Computed values

## Ta<sub>2</sub>WMoSi<sub>8</sub> (space group Cmm2)
GGA-PBE results
lattice constant a: 4.612 Å
lattice constant b: 8.025 Å
lattice constant c: 9.203 Å
density: 8.446 g/cm³
mean distance to the nearest neighbour: 2.645 Å
shortest distance from Si to its first shell of neighbours: 2.626 Å